Computed values

We ran hybrid DFT (HSE06) on P on Si's site next to a vacancy of O in α-quartz SiO2 [P3221] (charge 0, spin 1/2, about C1 symmetry, nucleus: O with 2 Si at 1.61 to 1.64 Å, 1.64 Å from the atom with the most spin, the higher in isotropic coupling's size of 2 such) and found that its ¹⁷O A-tensor eigenvalue of smallest magnitude is -35.2 MHz, its ¹⁷O A-tensor eigenvalue of intermediate magnitude is -36.6 MHz, its principal component of A(¹⁷O) with the largest absolute value is -73.7 MHz and its core-polarisation term of the isotropic ¹⁷O HFCC is 9.28 MHz.

When Fe on Hf's site in HfZrO4 [Pc] (polar orthorhombic phase, Hf and Zr in alternate (001) planes, charge 0, spin 3, about C1 symmetry, nucleus: O with 2 Zr at 2.02 to 2.15 Å and 1 Fe at 2.03 Å, 2.03 Å from the atom with the most spin) is calculated with hybrid DFT (HSE06) (remark: a lower, rearranged state exists), the ¹⁷O A-tensor eigenvalue of smallest magnitude is -7.30 MHz, the ¹⁷O A-tensor eigenvalue of intermediate magnitude is -7.79 MHz, the principal component of A(¹⁷O) with the largest absolute value is -15.4 MHz and the core-polarisation term of the isotropic ¹⁷O HFCC is 2.79 MHz.

When F on O's site in theta-Al2O3 [C2/m] (charge 0, spin 1/2, on the O site with 3 Al at a mean 1.79 Å, about Cs symmetry, nucleus: O with 3 Al at 1.75 to 1.87 Å, 1.75 Å from the atom with the most spin, mean of 2 alike) is calculated with hybrid DFT (HSE06) (remark: this charge is never the stable one), the ¹⁷O A-tensor eigenvalue of smallest magnitude is -62.4 MHz, the ¹⁷O A-tensor eigenvalue of intermediate magnitude is -62.9 MHz, the principal component of A(¹⁷O) with the largest absolute value is -81.6 MHz and the core-polarisation term of the isotropic ¹⁷O HFCC is 3.68 MHz.

We ran hybrid DFT (HSE06) on Cᵢ in m-hafnium oxide (charge -1, spin 1/2, about C1 symmetry, nucleus: O with 4 Hf at 2.15 to 2.27 Å, 2.68 Å from the atom with the most spin) (remark: this charge is never the stable one) and found that its ¹⁷O A-tensor eigenvalue of smallest magnitude is -20.4 MHz, its ¹⁷O A-tensor eigenvalue of intermediate magnitude is -20.4 MHz, its principal component of A(¹⁷O) with the largest absolute value is -41.1 MHz and its core-polarisation term of the isotropic ¹⁷O HFCC is 5.26 MHz.

When interstitial H next to interstitial H in rutile TiO2 [P42/mnm] (charge 0, spin 1, about C1 symmetry, nucleus: O with 3 Ti at 1.87 to 2.02 Å, 2.02 Å from the atom with the most spin, mean of 2 alike) is calculated with hybrid DFT (HSE06), the ¹⁷O A-tensor eigenvalue of smallest magnitude is 0.15 MHz, the ¹⁷O A-tensor eigenvalue of intermediate magnitude is 4.01 MHz, the principal component of A(¹⁷O) with the largest absolute value is 4.90 MHz and the core-polarisation term of the isotropic ¹⁷O HFCC is -0.54 MHz.

When Oᵢ–Al_Ga in monoclinic gallium oxide (charge +1, spin 1/2, on the Ga site with 6 O at a mean 2.00 Å, about C1 symmetry, nucleus: O with 3 Ga at 1.79 to 1.92 Å, 3.55 Å from the atom with the most spin) is calculated with hybrid DFT (HSE06), the ¹⁷O A-tensor eigenvalue of smallest magnitude is 0.12 MHz, the ¹⁷O A-tensor eigenvalue of intermediate magnitude is 0.20 MHz, the principal component of A(¹⁷O) with the largest absolute value is -7.60 MHz and the core-polarisation term of the isotropic ¹⁷O HFCC is 1.89 MHz.

When V_Ga in IGZO [P2/m] (Ga and Zn ordered in rows, charge 0, spin 1/2, about C1 symmetry, nucleus: O with 1 Zn at 1.99 Å and 3 In at 2.15 to 2.18 Å, 2.8 Å from the atom with the most spin) is calculated with hybrid DFT (HSE06) (remark: the state is in doubt), the ¹⁷O A-tensor eigenvalue of smallest magnitude is -4.12 MHz, the ¹⁷O A-tensor eigenvalue of intermediate magnitude is 6.62 MHz, the principal component of A(¹⁷O) with the largest absolute value is 7.41 MHz and the core-polarisation term of the isotropic ¹⁷O HFCC is 2.69 MHz.

We ran hybrid DFT (HSE06) on Sb on Zn's site in wurtzite ZnO [P63mc] (charge +2, spin 1/2, about C3v symmetry, nucleus: O with 4 Zn at 1.97 to 2.05 Å, 3.11 Å from the atom with the most spin) (remark: this charge is never the stable one) and found that its ¹⁷O A-tensor eigenvalue of smallest magnitude is -9.18 MHz, its ¹⁷O A-tensor eigenvalue of intermediate magnitude is -9.18 MHz, its principal component of A(¹⁷O) with the largest absolute value is -16.9 MHz and its core-polarisation term of the isotropic ¹⁷O HFCC is 1.77 MHz.